formula & case & method & remark & thermochemical threshold energy at 0 K [eV] \\
\hline
gas-phase dissociative ionization e⁻ + Zn(NHMe)2 → Zn(NHMe)⁺ + NHMe + 2 e⁻ & - & CCSD(T)//ωB97X-D3(BJ) & not checked against measurements; a ground state's spin is unsure; spin-contaminated & 11.18 \\
gas-phase ion-pair formation e⁻ + Mo(C4H6)(CO)3 → Mo(CO)3⁻ + 1,3-C4H6⁺ + e⁻ & ligand: butadiene & ωB97M-V//ωB97X-D3(BJ) & not checked against measurements & 10.01 \\
gas-phase dissociative electron attachment e⁻ + SnH3(OSiMe3) → SnH3⁻ + OSiMe3 & - & B2GP-PLYP-D3(BJ)//ωB97X-D3(BJ) & not checked against measurements & 2.34 \\
the gas-phase dissociative electron attachment e⁻ + Mo(NtBu)2(NH2)2 → Mo(NtBu)2(NH2) + NH2⁻ & - & r2SCAN-D4//ωB97X-D3(BJ) & not checked against measurements & 3.01 \\